{"formula": "Ge–Ge bond cleavage by water in the Ge cluster model Ge(OH)2F-GeH3 in the aqueous phase", "case": "3 further explicit waters, in pure water, associative path", "xc": "LC-ωPBE-D3(BJ)/SMD//B3LYP-D4", "remark": "this method missed its lab check; in ωB97M-V/SMD it lies below a neighboring minimum, so is no barrier from that side", "Gibbs energy ΔG of transition state 3 (hydrogen transfer step) with respect to infinitely separated reactants at 25 °C [kJ mol⁻¹]": 165.3}
{"formula": "In adatom at a close-packed Nb(110) step", "xc": "transition-state theory on PBEsol", "remark": "the same calculation in r2SCAN+rVV10 missed its lab check on barriers; the prefactor is assumed, and may be tenfold off", "exchange rate per path for step descent at 25 °C [s⁻¹]": 13, "exchange rate per path for step descent at 100 °C [s⁻¹]": 2000, "exchange rate per path for step descent at 250 °C [s⁻¹]": 650000, "exchange rate per path for step descent at 400 °C [s⁻¹]": 1.6e+07}
{"formula": "substrate-free HfO2 film with a thickness of 6 cation layers, cut parallel to the (001) plane of the polar Pca21 crystal", "case": "polar axis c, with 1 HF taken up on each face per 26 Å² cell, faces named by its polarization as cut", "xc": "one-shot HSE06 on r2SCAN+rVV10 orbitals and geometries", "remark": "not checked against measurements; the film left that phase as it relaxed, and what it became depends on the search; rough, as the bare film leaves this phase", "mean HF uptake energy per molecule, relative to the adsorbate-free film (negative if downhill) [eV]": -2.245}
{"formula": "trigonal Al3Ni2", "sg": "#164", "case": "S bound to the Al vacancy, the lowest of the inequivalent Al sites, S next to 5 Ni and 6 Al, including the vacancy's formation, S taken from S2 gas, removed Al referred to the pure element", "xc": "r2SCAN+rVV10 on rescaled r2SCAN geometries", "remark": "not checked against measurements", "E_sol (no ZPE) [eV]": 0.77, "energy of solution corrected for zero-point vibrations using r2SCAN frequencies [eV]": 0.78}
{"formula": "a-SiO2 with CH3 bonded to surface Si at 4.1 groups/nm²", "case": "F atom (in a molecule with no bond to the surface; bonded to C; one of 6 alike) of intact adsorbed hexafluoroacetylacetone (enol), coverage 0.69 per nm²", "xc": "r2SCAN ΔSCF on r2SCAN+rVV10 geometries", "remark": "not checked against measurements; one small patch, and a learned potential made the glass; at best metastable, as a reacted form is lower", "F 1s binding energy shift with respect to F bonded to C in Hhfac vapor, average of 6 like atoms [eV]": -1.14, "initial-state part of the F 1s shift (relative to F bonded to C in gaseous Hhfac, a mean over 6 such atoms) [eV]": -0.40, "final-state (screening) part of the F 1s shift (relative to F bonded to C in gaseous Hhfac, a mean over 6 such atoms) [eV]": -0.74}
{"formula": "amorphous oxide with a metal composition of In:Ga:Zn = 5:1:3", "case": "O atom (neighbours Zn at 1.99 Å (which has 4 O), In at 2.21 Å (5 O), In at 2.26 Å (6 O), In at 2.35 Å (6 O)), defect-free, quenched sample 6, 1 eV broadening, energy scale calibrated to ZnO's measured peak", "xc": "LAK with a full core hole on r2SCAN geometries", "remark": "not checked against measurements; a learned potential made the glass", "peak absorption cross section at the oxygen K edge (1st peak out of 3) [Mb]": 1.07, "oxygen K-edge photoabsorption cross section at peak 2 of 3 [Mb]": 0.73, "σ_peak (O K-edge XAS, peak 3 of 3) [Mb]": 0.37}
{"formula": "O diffusion into the Ru(0001) surface", "case": "the most weakly bound atom of an adsorbed layer of 10.5 O atoms/nm² (6 per cell), with the others left on the surface, from its most stable site up to 2.15 Å deep to that 2.15 to 4.3 Å deep", "xc": "r2SCAN+rVV10 on rescaled rev-vdW-DF2 geometries", "remark": "not checked against measurements", "Ea (overall, without ZPE) [eV]": 2.24}
{"formula": "cubic O3Y2", "case": "defect pair of N substituting for O and N substituting for O, charge +2, spin 1, about C2 symmetry, nucleus: O with 4 Y at 2.20 to 2.35 Å, 4.61 Å from the atom with the most spin, mean of 2 alike", "xc": "r2SCAN on HSE06 geometries", "remark": "in a test radical the isotropic part was over 25% off the all-electron value", "isotropic hyperfine parameter a for ¹⁷O [MHz]": -1.25, "axial component of the ¹⁷O hyperfine tensor, (A∥ − A_iso)/2 [MHz]": -0.41}
{"formula": "trigonal NTa2", "sg": "#164", "case": "freestanding [0001]-oriented nanowire, 0.46 nm in diameter,, 6 atoms per repeat, as Ta4N2, 300 K, current along the wire", "xc": "RPBE on rescaled r2SCAN geometries", "remark": "not checked against measurements", "ballistic Landauer conductance at μ − EF = -0.2 eV [G₀]": 1.02, "ballistic Landauer conductance at μ − EF = -0.1 eV [G₀]": 1.52, "ballistic Landauer conductance at μ − EF = +0.1 eV [G₀]": 1.40, "ballistic Landauer conductance at μ − EF = +0.2 eV [G₀]": 1.70}
{"formula": "amorphous In-Ga-O with In:Ga = 1:5", "case": "Ga atom (bonded to 4 O and 1 H; to 4 O without the defect; 1.73 Å from the defect) at an O vacancy holding one H (charge +1; as H on metal; the missing O was bonded to 1 In and 2 Ga; nearest metals Ga at 1.7 Å, Ga at 1.8 Å, In at 2.6 Å, Ga at 3.3 Å and In at 3.7 Å)", "xc": "HSE06 on r2SCAN geometries", "remark": "such values missed their lab check; a learned potential made the glass", "C_Q (e²qQ/h) of ⁷¹Ga [MHz]": 17.4}
{"formula": "cubic CTi", "sg": "#225", "case": "Cd substituting for C, rich limits set by the pure elements or spontaneous vacancies, ignoring other compounds", "xc": "PBEsol on r2SCAN geometries", "remark": "not checked against measurements", "solution energy of Cd under Ti-rich conditions, relative to bulk Cd [eV]": 4.80, "solution energy of Cd under C-rich conditions, relative to bulk Cd [eV]": 5.47}
{"formula": "amorphous oxide with a metal composition of In:Ga:Zn = 2:1:3", "case": "O atom (bonded to 1 In, 1 Ga and 1 Zn; 3.34 Å from the defect) at an O vacancy (charge 0; the missing O was bonded to 2 In and 2 Zn; nearest metals In at 1.6 Å, Zn at 1.8 Å, In at 2.3 Å, Zn at 2.5 Å and Zn at 3.4 Å)", "xc": "HSE06 on r2SCAN geometries", "remark": "such values missed their lab check; a learned potential made the glass", "oxygen-17 quadrupolar coupling C_Q [MHz]": 3.18}